tetragonal GaCd2AgTe4 (I-42m, #121), lead incorporated on the gallium sublattice, substitution level 1/4 by r²SCAN+rVV10 → calculated largest energy gap near the Fermi level 0.311 eV, calculated gap between the highest occupied and lowest unoccupied levels 0.000 eV
SnSi3As4S4 (P1) by LDA (remark: doubtful) → effective mass of electrons 0.53 mₑ
rhombohedral Tl2Li5 (R-3m, #166), cadmium incorporated on the thallium sublattice, substitution level 1/8 by r²SCAN+rVV10 (remark: doubtful: it includes the strain energy of another functional's geometry) → substitution energy 0.30 eV
(100)-oriented tetragonal LiNaTe surface (P4/nmm, #129), slab thickness = 13.4 Å by r²SCAN+rVV10 → conduction band minimum below the vacuum level 2.25 eV
Mg2Pb2Se3Te (P1), neutral Pb vacancy (next to 4 Se and 2 Te), 32-atom cell by mTASK → calculated largest energy gap near the Fermi level 2.427 eV, calculated gap between the highest occupied and lowest unoccupied levels 0.000 eV
TaAlCoCu3 (R3m) by EAM (force field) → G_H 52.49 GPa, polycrystalline Young's modulus (Hill) 138.9 GPa, highest phonon frequency at q = 0 for the cell used in the calculation 383.7 1/cm, polycrystalline Poisson's ratio ν (Hill average) 0.324, longitudinal acoustic velocity (polycrystalline average) 4.620 km/s, S-wave velocity of the polycrystalline material 2.360 km/s
monoclinic GeHfBr6 (C2/m, #12) by r²SCAN+rVV10 → volume per atom 30.4 Å3/atom
tetragonal InV2 (I4/mmm, #139) by PBEsol (remark: without LO-TO splitting) → highest-frequency Γ mode without LO–TO splitting 297 1/cm